## TiFe$_4$Pd (No. 216)
r2SCAN meta-GGA results
interband imaginary permittivity ε″ at 0.5 eV: 67
interband imaginary permittivity ε″ at 0.75 eV: 60
interband imaginary permittivity ε″ at 1 eV: 61
interband imaginary permittivity ε″ at 1.25 eV: 42
interband imaginary permittivity ε″ at 1.5 eV: 42
interband imaginary permittivity ε″ at 2 eV: 25